DFT results

crystal  case  functional  remark  result
reaction Ru(cymene)* → Ru(cyclo[C(CH(CH3)2)CHCHC(CH2)CHCH])* + H* on Ru(0001)  cymene: p-cymene  optB88-vdW//rev-vdW-DF2  the same calculation in rev-vdW-DF2 missed its lab check  activation energy from the adsorbed reactant 0.98 eV
freestanding (0001)-oriented film of wurtzite GaN (P63mc, 6 cation layers thick)  2×2 cell, with 3 × (Cl⁻ added on the positive face and H⁺ added on the negative face) per 35 Å² cell  r2SCAN+rVV10  the same calculation in HSE06 missed its lab check; sensitive to the arrangement of H; the k-mesh can miss a band edge  depth of the bulk valence band maximum below the vacuum level of the positive polar face 7.97 eV; bulk-referenced IP on the negative side of the polarization 4.27 eV
Si(100)(2×1)-F, one F atop each dimer atom  etch step (*Si)2(*SiF)Si• + PF5(g) → (*Si)2(*SiF)SiF + PF4(g) (the dangling bond taking F from PF5), 1.18 nm² cell  r2SCAN+rVV10  this method missed its lab check on barriers; its electronic state is in doubt; semilocal DFT tends to lower or remove radicals' barriers; the path was followed in a higher electronic state  activation energy Ea, referenced to the adsorbed state 0.66 eV; energy of the transition state relative to the isolated reactants 0.32 eV; ETS − E_products(ads) 0.03 eV
a-Al2O3 on a-InGaZn4O7  O atom (bonded to 2 Al at 1.75 to 1.78 Å and 1 Zn at 1.97 Å; 0.2 Å into the amorphous InGaZn4O7 from the interface) in a stack  PBEsol ΔSCF on HSE06 geometries  atoms' shifts narrowly missed their lab check; one small model of the interface  O 1s XPS peak shift towards higher binding energy from the average position inside the amorphous InGaZn4O7 0.35 eV; initial-state O 1s core-level shift with respect to the average line position inside the a-InGaZn4O7 -0.74 eV; core-hole screening contribution to the O 1s shift with respect to the average line in the interior of the amorphous InGaZn4O7 1.09 eV
gaseous HfBr(NMe2)2⁻  singlet, anion of: bromobis(dimethylamido)hafnium  ωB97X-D3(BJ)  -  distance between Hf and Br 2.579 Å; Hf(center)–N(ligand) distance 2.059 Å; minimum bond angle θ(Br–Hf–N) 122 °; largest ∠Br–Hf–N 132 °; N–Hf–N valence angle 105 °
InEt3 adsorbed on hydroxylated α-Al2O3(0001), with 15.3 bridging OH per nm²  coverage 0.73 per nm², intact  rev-vdW-DF2//r2SCAN+rVV10  not checked against measurements  adsorption energy, defined as E(adsorbate/surface) − E(surface) − E(free adsorbate) -1.17 eV
oxygen interstitial near the heterointerface of an amorphous HfO2 film on amorphous InGaZn4O7  2.8 Å into the amorphous InGaZn4O7 from interface 1, bonded to 1 In + 1 O + 1 Zn at charge +1, bonded to 1 Ga + 3 Zn at charge -2  DFT (r2SCAN)  one site in one model; the glass itself may hold the carrier; its depth differs with its charge; the same calculation in HSE06 missed its lab check  Et − Ev (0/-2), a-InGaZn4O7 0.92 eV
Cu substituting for Al at the coincidence interface of Al-terminated θ-CuAl2(001) with two sheets of graphene  one antisite atom per 1.08 nm², matched at 3:20 surface cells, rotated by 15°, graphene strained by 3.5% and -0.4%  r2SCAN+rVV10  the same calculation in r2SCAN missed its lab check; an idealized interface, with no sites tried inside the graphene  ΔW_sep per antisite (Rice–Wang), antisite on the CuAl2 fracture surface, negative if embrittling -0.04 eV; change in the work of separation per unit area for an antisite atom on the CuAl2 fracture surface -0.01 J/m2